{"formula": "orthorhombic TaVWMo", "sg": "Cmmm", "xc": "DFT (PBEsol)", "density of states within about 0.4 eV of the Fermi energy [states/eV per atom]": 0.779}
{"formula": "orthorhombic Fe₆Co₃Pt₄Ni₃", "sg": "Cmmm", "case": "Ag at the Co position (Ag_{Co}) (next to 8 Fe and 4 Pt), 1 out of 6", "xc": "r²SCAN+rVV10", "density of states within about 0.4 eV of the Fermi energy [states/eV per atom]": 0.559, "degree of spin polarisation around E_F [%]": -56.89, "net magnetic moment of the simulation cell (spin only) [Bohr magnetons]": 54.02, "largest atomic spin magnetic moment [Bohr magnetons]": 3.251}
{"formula": "tetragonal Hf₄PtPd", "sg": "P4/mmm", "xc": "DFT (r2SCAN)", "density of states within about 0.4 eV of the Fermi energy [states/eV per atom]": 0.571}
{"formula": "trigonal HfZrPtTe₆", "sg": "P3m1", "xc": "DFT (r2SCAN)", "density of states within about 0.4 eV of the Fermi energy [states/eV per atom]": 0.236}
{"formula": "In3As2Sb", "sg": "P-3m1", "case": "neutral Sb interstitial, 24-atom cell", "xc": "DFT (r2SCAN)", "density of states within about 0.4 eV of the Fermi energy [states/eV per atom]": 0.291}
{"formula": "FeCoP4", "sg": "P2/m", "case": "neutral P vacancy (next to 1 Co, 2 Fe and 1 P), 24-atom cell", "xc": "WC", "density of states within about 0.4 eV of the Fermi energy [states/eV per atom]": 0.349, "degree of spin polarisation around E_F [%]": -1.75, "net magnetic moment of the simulation cell (spin only) [Bohr magnetons]": 0.774, "largest atomic spin magnetic moment [Bohr magnetons]": 0.363}
{"formula": "Hf2NbWC4", "sg": "P-1", "case": "Mo substituting for Nb, 1 in 4", "xc": "HISS", "density of states within about 0.4 eV of the Fermi energy [states/eV per atom]": 0.206}
{"formula": "hexagonal SrCo₃B₂", "sg": "P6/mmm", "case": "neutral Sr vacancy defect (v_{Sr}), supercell of 36 atoms", "xc": "DFT (r2SCAN)", "density of states within about 0.4 eV of the Fermi energy [states/eV per atom]": 0.426}
{"formula": "tetragonal NiAu₂Zn", "sg": "P4/mmm", "case": "neutral Au-on-Zn antisite (Au_{Zn}), supercell of 32 atoms", "xc": "r²SCAN+rVV10", "density of states within about 0.4 eV of the Fermi energy [states/eV per atom]": 0.450}
{"formula": "La4BiAs2Te", "sg": "P2/m", "case": "neutral Bi vacancy, 32-atom cell", "xc": "hybrid DFT (HSE06)", "density of states within about 0.4 eV of the Fermi energy [states/eV per atom]": 0.367}
{"formula": "tetragonal CaPdRuGe₂", "sg": "I4̄m2", "xc": "HISS", "density of states within about 0.4 eV of the Fermi energy [states/eV per atom]": 0.238}
{"formula": "tetragonal Pd₅Ag₂Te", "sg": "I4mm", "case": "neutral Ag vacancy defect (v_{Ag}), supercell of 32 atoms", "xc": "HISS", "density of states within about 0.4 eV of the Fermi energy [states/eV per atom]": 0.275}
{"formula": "tetragonal Ba₂Nb₅O₉", "sg": "P4/mmm", "xc": "AM05", "density of states within about 0.4 eV of the Fermi energy [states/eV per atom]": 0.200}
{"formula": "YB6", "sg": "Pm-3m", "case": "Ti substituting for Y, 1 in 8", "xc": "DFT (PBEsol)", "density of states within about 0.4 eV of the Fermi energy [states/eV per atom]": 0.143}
{"formula": "hexagonal Zr₂S", "sg": "P6₃/mmc", "case": "Hf at the Zr position (Hf_{Zr}), 1 out of 16", "xc": "DFT (r2SCAN)", "density of states within about 0.4 eV of the Fermi energy [states/eV per atom]": 0.470}
{"formula": "monoclinic Zr₆C₅O", "sg": "C2/m", "case": "B at the C position (B_{C}) (site 1 of 3), 1 out of 20", "xc": "DFT (PBEsol)", "density of states within about 0.4 eV of the Fermi energy [states/eV per atom]": 0.218}